Computed values

gaseous MgCl(NH2) (name: amidochloromagnesium) was studied in ωB97M-V//ωB97X-D3(BJ), where its Mg-centred 3s character of the orbital holding the additional electron in the structurally relaxed anion equals 58 %, its Cl-centred 3p character of the orbital holding the additional electron in the structurally relaxed anion equals 5 %, its weight of the relaxed anion's excess-electron orbital outside the span of the occupied free-atom shells equals 29 % and its excess-electron orbital RMS radius (optimised anion) equals 2.5 Å.